According to r2SCAN molecular dynamics, a recoiling Ga atom in GaN (P63mc) (wurtzite structure, bonded to 4 N, 192-atom cell at 0 K, kicked along [-0.73 1 -0.27 -0.28], 43° from pointing at a bonded neighbour, on a line that passes 1.0 Å from the N atom 3.6 Å ahead) (remark: not checked against measurements; the damage is inferred, as a replacement chain ran right across the periodic cell; from the kinematics of one head-on collision with a free atom) has a lowest Xe ion impact energy that can deliver the threshold recoil for any residual damage of 65.1 eV and a knock-on threshold E_th (incident electron energy, any stable defect) of 964 keV.
At the LAK with a full core hole on r2SCAN geometries level, an O atom (neighbours Zn at 2.02 Å (which has 4 O), Ga at 2.07 Å (5 O), Zn at 2.10 Å (4 O), In at 2.21 Å (5 O); 3.83 Å from the defect) at an O vacancy (charge +2; the missing O was bonded to 4 Zn; nearest metals Zn at 2.0 Å, Zn at 2.1 Å, Zn at 2.1 Å, Zn at 2.3 Å and Ga at 3.3 Å) in amorphous In-Ga-Zn oxide (In:Ga:Zn = 5:1:6) (1 eV broadening, energy scale calibrated to ZnO's measured peak) (remark: such values missed their lab check; a learned potential made the glass) shows a position of the 5th of 6 absorption peaks at the O K edge of 541.0 eV and a position of the 6th of 6 absorption peaks at the O K edge of 546.0 eV.
According to PBE0-D3(BJ)/SMD//B3LYP-D4 with 12 explicit outer waters, the ligand exchange [Ge(H2O)4]²⁺ + C6H4O2²⁻ ⇄ [Ge(C6H4O2)(H2O)]⁰ + 3 H2O in aqueous medium (ligand, in any protonation state: catecholate) (remark: the same calculation in ωB97M-V/SMD missed its lab check; the method's mean absolute error on like measurements is 3.3 log units) has a base-10 logarithm of the binding constant K at 25 °C of 28.0.
According to RPBE + harmonic transition-state theory on rescaled rev-vdW-DF2 geometries and vibrations, inward H diffusion at Rh(100) (H adlayer of 10.4 atoms nm⁻² (6 per cell), least tightly bound atom moving from its most stable site up to 2.15 Å deep into the most stable site between 2.15 and 4.3 Å deep, others staying on the surface, no tunneling) (remark: not checked against measurements; the saddle leads to a state with another adatom moved) has a log₁₀ rate constant (s⁻¹) at 200 °C of 8.4, a log₁₀ rate constant (s⁻¹) at 300 °C of 9.1 and a log₁₀ rate constant (s⁻¹) at 400 °C of 9.7.
According to HSE06 on r2SCAN geometries, Ga substituting for Si at an undissociated screw dislocation in Si (Fd-3m) (Burgers vector 1/2⟨110⟩, line along ⟨110⟩, core structure: glide set, reconstructed with a double period, one defect per 15.4 Å of line) (remark: not checked against measurements) has a ground-state charge of the core-segregated defect with E_F at the middle of the band gap of -1 e and a most stable charge state in the bulk with the Fermi level at mid-gap of -1 e.
At the PBEsol on r2SCAN geometries level, interstitial B (0.6 Å outside the electrode's outer plane; nearest its centre are B at 0.0 Å, Al at 2.1 Å and Al at 2.1 Å) in a stack of (001)-oriented monoclinic HfO2 between (001)-oriented Ti3AlC electrodes (remark: atoms' shifts narrowly missed their lab check; one small model of the interface; the stack's own moments are left out) shows a defect-induced initial-state O 1s binding-energy shift for one atom 3.0 Å from the defect center (lower-valued of 2 site types at that distance) of -0.12 eV, a defect-induced O 1s BE shift without final-state effects (one atom 3.0 Å from the defect center, higher signed value of the 2 site types there) of 0.01 eV, an initial-state shift in the 4f binding energy of one hafnium atom caused by the defect centered 3.1 Å away of 0.00 eV, an initial-state shift in the 1s binding energy of one oxygen atom caused by the defect centered 3.1 Å away of -0.12 eV, an initial-state shift in the 1s binding energy of one oxygen atom caused by the defect centered 3.2 Å away of -0.17 eV and a defect-induced initial-state C 1s binding-energy shift averaged over 2 atoms 3.3 Å from the defect center of -0.04 eV.
According to r²SCAN, an excess nitrogen atom in a-Ru70Ta30 (in one cell, at the most stable site, with nearby atoms Ta 2.00, Ta 2.03, Ta 2.05, Ru 2.21, Ru 2.29 Å away, without zero-point energy) (remark: not checked against measurements; the glass itself settled at a site, which makes this unsure; a most stable site has a host atom moved to another place, and a lower one may have been missed; a learned potential made the glass) has an E_sol (most stable site, per atom, vs. N2 gas) of -0.76 eV.
At the HSE06-D3(BJ)//r2SCAN+rVV10 level, the etch step (*O)3SiCl + HF(g) + H2O(g) → (*O)2SiClF + *OH + H2O(g) (HF breaking the Si-O back bond, with H2O as the proton's relay) on α-cristobalite SiO2(101) surface with a coverage of 4.9 Cl/nm² (simulation cell of 1.63 nm²) (remark: r2SCAN+rVV10 missed its lab check on barriers; a better way to the gas may need less) shows an effective barrier (largest energy rise from an earlier to a later state along the pathway, including desorption) of 1.35 eV.
According to HSE06 ΔSCF on r2SCAN+rVV10 geometries, an F atom (in F3S; bonded to S; F-S 1.75 Å; one of 2 alike) of reacted SF4 (split into F3S (on Ge) and F (on Si)) on H-terminated Si0.5Ge0.5(100)-(2×1) (one H per dimer atom) (adsorbed at a surface density of 0.82 × 10¹⁴ per cm²) (remark: its lab check passed, but had no case like this; one random arrangement of the alloy; other products may be lower) has a binding energy E_b of the fluorine 1s level with respect to the vacuum level of the surface without adsorbates (calibrated to one measured line) of 688.64 eV.
At the harmonic transition-state theory on RPBE//rev-vdW-DF2 level, CHC(C)NH(a) → CHC(C)N(a) + H(a) on CoSi2(110)-Co/Si shows a log10(k_f/s⁻¹) at 200 °C of 3.0, a log10(k_f/s⁻¹) at 300 °C of 4.8, a log10(k_f/s⁻¹) at 400 °C of 6.1 and a log10 of the reverse reaction rate per site in s⁻¹ at unit coverages and 300 °C of 5.4.
At the HSE level, Y on Si's site in alpha-Si3N4 (P31c) (on the 6c site with 4 N neighbours at a mean 1.74 Å, with the pure elements as reservoirs) (remark: an unsure finite-size correction; a hybrid suits this metal reservoir poorly; not checked against measurements) shows a formation energy at the VBM for charge state -5 of 28.13 eV.
According to r2SCAN+rVV10, Si2Cl6 on hydroxyl-covered β-Ga2O3(010), terminal OH density 5.8 nm⁻², bridging OH density 5.8 nm⁻² (undissociated, 0.73 molecules/nm²) (remark: partly dissociated, with a bond stretched by over 18%; at best metastable, as a reacted form is lower in r2SCAN+rVV10; a bond of the surface opens) has a slab deformation energy of 2.90 eV, an E_def(adsorbate) of 3.35 eV, an interaction energy between the deformed adsorbate and the deformed surface of -7.50 eV and a non-local dispersion part of the adsorption energy of -0.55 eV.
At the r2SCAN + harmonic transition-state theory level, He_i migration in WSi2 (I4/mmm) (easiest diffusion direction, lying in (001)) (remark: not checked against measurements; most of the impurity would be trapped at vacancies, so a measured diffusivity would be lower) shows a log₁₀ D (D in m²/s) at 100 °C of -13.1, a log₁₀ D (D in m²/s) at 400 °C of -9.9, a log₁₀ D (D in m²/s) at 800 °C of -8.4, an activation energy for diffusion from the Arrhenius slope at 400 °C of 0.54 eV and a base-10 logarithm of the Arrhenius prefactor for diffusion in m²/s at 400 °C of -5.8.
At the r2SCAN-D4//ωB97X-D3(BJ) level, the reactant complex of the gas-phase abstraction Sc(Me-amd)3 + OH → Sc(CH3NC(CH2)NCH3)(Me-amd)2 + H2O (doublet; Me-amd: N,N'-dimethylacetamidinate) (remark: not checked against measurements) shows a ΔH(298 K) relative to separated reactants of -160.4 kJ/mol.
According to G0W0@ωB97X-D3(BJ)//ωB97X-D3(BJ), gaseous PhCHO (name: benzaldehyde) (remark: not checked against measurements) has a binding energy of occupied level 12 counted down from the HOMO, degenerate levels counted once of 20.2 eV, a binding energy of occupied level 13 counted down from the HOMO, degenerate levels counted once of 21.2 eV, a binding energy of occupied level 14 counted down from the HOMO, degenerate levels counted once of 24.2 eV, a binding energy of occupied level 15 counted down from the HOMO, degenerate levels counted once of 26.9 eV and a binding energy of occupied level 16 counted down from the HOMO, degenerate levels counted once of 32.2 eV.
According to ωB97M-V/C-PCM//B3LYP-D4, the aqueous-phase hydrolysis of the Ge-Si linkage by water in the Ge(OH)F2-SiH3 cluster representing SiGe (associative pathway in pure water, 3 extra explicit H2O) (remark: this method missed its lab check; the change with temperature is unreliable; ωB97M-V's barriers for Ge and SiGe are far above those from measured etch rates) has a log10 of the Eyring rate constant per bond (s⁻¹) in pure water at 80 °C of -17.8 and a log10 of the Eyring rate constant per bond (s⁻¹) in pure water at 160 °C of -13.7.
According to PBEsol ΔSCF on r2SCAN+rVV10 geometries, a surface Hf atom (bonded to 5 O and H; 0.8 Å below the adsorbate-free surface's top heavy atom; one of 2 alike) beside reacted trisilylamine (split into H8NSi3 (on Hf and O) and H (on Hf)) on bare monoclinic HfO2(001) (coverage 0.95 per nm²) (remark: its lab check passed, but had no case like this; the surface is metastable, as it has a lower form; other products may be lower; less sure for a transition metal in a compound) has a binding energy offset of the hafnium 4f7/2 photoemission peak from the substrate's own peak of 0.00 eV.
At the LDA level, ferroelectric Pca21-phase Hf0.5Zr0.5O2 with uncompensated V_O (1.56% of O sites) (ε = 0% (biaxial), (001) film, Hf16Zr16O63 SQS supercell, uniform P reversal along the tetragonal-mediated path) (remark: the same calculation in r2SCAN+rVV10 missed its lab check; real films switch at far lower fields) shows an intrinsic coercive field from the maximum slope of the switching path, forward of 14.5 MV/cm and an intrinsic E_c from the steepest slope of the path (backward) of 14.2 MV/cm.
According to ωB97X-D3(BJ), the saddle point for the gas-phase MoI4 + HCOOH → Mo(HCOO)I3 + HI protonolysis reaction (along the triplet reaction path) has an interatomic distance R(Mo-I) of the cleaving bond of 2.86 Å, a Mayer bond order (MBO) of the Mo–I bond being broken of 0.56, an interatomic distance R(H-O) of the cleaving bond of 1.75 Å, a Mayer bond order (MBO) of the H–O bond being broken of 0.08, a length of the developing molybdenum–oxygen bond of 1.94 Å and a Mayer bond index for the forming Mo-O bond of 0.69.
At the RPBE ΔSCF on r2SCAN+rVV10 geometries level, a C atom (in CO; bonded to O, and to Co of the surface) of the adsorbed product of the step CCTBA → CO* + C11H10Co2O5* (CCTBA dissociates at its Co-C bond) on adsorbate-free Co(0001) (adsorbed at a surface density of 1.19 × 10¹⁴ per cm²) (remark: not checked against measurements; the product may have lower forms) shows a core-level C 1s binding-energy shift (relative to C bonded to O and Co in gaseous CCTBA, a mean over 6 such atoms, after adding the adsorbate-free surface's work function) of -2.56 eV.
According to r2SCAN+SOC + a Boltzmann size-effect model, Ni2AuSn4 (R-3m) (averaged over orientations, single crystal with fully diffuse surfaces) (remark: not checked against measurements; its bulk resistivity comes from a calculation that missed its lab check) has a 295 K resistivity of a square nanowire, 5 nm × 5 nm cross-section of 45.5 μΩ·cm, a 295 K resistivity of a square nanowire, 10 nm × 10 nm cross-section of 28.6 μΩ·cm, a 295 K resistivity of a square nanowire, 20 nm × 20 nm cross-section of 20.1 μΩ·cm and a 295 K resistivity of a square nanowire, 50 nm × 50 nm cross-section of 15.0 μΩ·cm.
According to ωB97M-V//ωB97X-D3(BJ), gaseous MnCp(CO)(OH2)⁻ (in loosely held pieces, anion of: aqua(carbonyl)(cyclopentadienyl)manganese) (remark: spin-contaminated) has a multiplicity of the electronic ground state of 4.
According to rev-vdW-DF2, the band of the symmetric Mo-Cl stretch of Cl bonded to three Mo (mixed with the symmetric W-Cl stretch of Cl bonded to Mo and W; one mode per cell) at the reacting site before the step WCl4* → WCl3* + Cl* (earlier: WCl5 dissociates at its bond to Cl) on adsorbate-free Mo(110) (in-plane cell area of 1.1 nm²) has a ⟨d⟩ of the stretching bonds of 2.492 Å.
At the transition-state theory with Eckart tunneling on PW6B95-D3(BJ)//ωB97X-D3(BJ) level, the gas-phase proton-transfer reaction TaBr5 + CH3SH → Ta(CH3S)Br4 + HBr (remark: the same calculation in ωB97M-V missed its lab check on rates) shows a log10 of the bimolecular rate constant in cm³/(molecule·s) at 100 °C (high-pressure limit) of -16.7, a log10 of the bimolecular rate constant in cm³/(molecule·s) at 200 °C (high-pressure limit) of -16.3, a log10 of the bimolecular rate constant in cm³/(molecule·s) at 300 °C (high-pressure limit) of -15.9 and a log10 of the bimolecular rate constant in cm³/(molecule·s) at 400 °C (high-pressure limit) of -15.6.